{"formula": "trigonal tellurium", "case": "oxygen at an interstitial site", "xc": "HSE06", "shortest O–Te bond length, q = 0 [Å]": 1.96}